DFT results

Within DD-PBE0, fluorine incorporated in place of oxygen in the amorphous InGaZnO₄ network (at an O site originally bonded to Ga at 1.89 Å, Ga at 1.89 Å, In at 2.20 Å) (remark: a learned potential made the glass; not checked against measurements; one site in one model) is found to have a (+1/-1) thermodynamic transition level below the conduction band edge of -0.28 eV.

the nitrogen-on-oxygen substitutional defect in amorphous indium-gallium-zinc oxide (In:Ga:Zn molar ratio of 3:2:1) (mean over sites) was studied in HISS (remark: a learned potential made the glass; not checked against measurements, and a related check on crystals missed; a single hole may be bound too weakly), where its (+1/0) thermodynamic transition level below the conduction band edge equals 1.38 eV, its (0/-1) thermodynamic transition level below the conduction band edge equals 1.18 eV, its (+1/0) thermodynamic transition level above the valence band edge equals 1.97 eV and its (0/-1) thermodynamic transition level above the valence band edge equals 2.18 eV.

interstitial hydrogen in amorphous indium gallium zinc oxide (In:Ga:Zn = 2:3:1) (mean over sites) was studied in HSE06 (remark: a learned potential made the glass; not checked against measurements; the RPA puts such levels lower in energy), where its charge transition level ε(+1/-1) below the CBM with the -1 state restricted to the hydride equals -0.84 eV.

Within r2SCAN, Cl_O in amorphous Ga-Zn oxide (Ga:Zn = 1:1) (at an O site originally bonded to Ga at 1.92 Å, Ga at 1.96 Å, Zn at 2.00 Å, Zn at 2.21 Å) (remark: a learned potential made the glass; not checked against measurements; one site in one model; the ion has left its site, so it's more like an interstitial near a neutral vacancy; includes a lasting rearrangement of the glass) is found to have a (+1/-1) thermodynamic transition level below the conduction band edge of -0.49 eV.

the fluorine-on-oxygen substitutional defect in amorphous indium-gallium-zinc oxide (In:Ga:Zn molar ratio of 1:4:1) (at an O site originally bonded to Ga at 1.90 Å, Ga at 1.90 Å, Ga at 1.92 Å) was studied in HSE06 (remark: a learned potential made the glass; not checked against measurements; one site in one model; may include the glass's own relaxation; includes a lasting rearrangement of the glass), where its (+1/-1) thermodynamic transition level below the conduction band edge equals -0.15 eV.

N_O in amorphous In-Ga oxide (In:Ga = 3:1) (at an O site originally bonded to Ga at 1.93 Å, Ga at 1.93 Å, In at 2.13 Å) was studied in HSE06 (remark: a learned potential made the glass; not checked against measurements, and a related check on crystals missed; a single hole may be bound too weakly; one site in one model), where its (+1/0) thermodynamic transition level below the conduction band edge equals 0.08 eV, its (0/-1) thermodynamic transition level below the conduction band edge equals 0.64 eV, its (+1/0) thermodynamic transition level above the valence band edge equals 2.18 eV and its (0/-1) thermodynamic transition level above the valence band edge equals 1.62 eV.

N on O's site in amorphous In-Zn oxide (In:Zn = 5:1) (at an O site originally bonded to In at 2.09 Å, In at 2.10 Å, In at 2.16 Å) was studied in DD-PBE0 (remark: a learned potential made the glass; not checked against measurements, and a related check on crystals missed; one site in one model; may include the glass's own relaxation), where its (+1/-1) thermodynamic transition level below the conduction band edge equals 0.45 eV and its (+1/-1) thermodynamic transition level above the valence band edge equals 2.09 eV.